Computed values

NbSeBr₂ (space group C2, monoclinic)
functional: MACE-MPA-0+D3(BJ) (machine-learned potential)
remark: doubtful: it relaxed to a cell whose proportions differ from the given one's by over 8%
frequency of the lowest Γ-point optical mode (negative values denote imaginary frequencies): 54.78 1/cm

TiCl2 (space group Fmm2), +0.5% biaxial strain in the (010) plane
functional: HSE06+D3
unit cell dimension a: 3.238 Å
lattice parameter b: 12.79 Å
c-axis lattice parameter: 5.596 Å
density: 3.406 g/cm3
average nearest-neighbor distance: 2.438 Å
shortest bond length from Ti to its first coordination sphere: 2.438 Å
measured: unstrained TiCl2 (CdI2 type, P-3m1): density 3.06 g/cm³ (X-ray diffraction)